compound, system, functional, remark, core-level Si 2p binding-energy shift (relative to the mean line inside the Si) [eV], initial-state part of the Si 2p shift (relative to the mean line inside the Si) [eV], final-state (screening) part of the Si 2p shift (relative to the mean line inside the Si) [eV]
SiO2/Si(001) stack, Si atom (bonded to 4 O at 1.60 to 1.62 Å; 5.6 Å into the amorphous SiO2 from the interface) (the higher in binding energy of 2 such) in a stack, PBEsol ΔSCF on HSE06 geometries, atoms' shifts narrowly missed their lab check; one small model of the interface; the frozen core made Si's shifts 12% too large in test molecules; includes this model's interface dipole, 3.83, 1.44, 2.39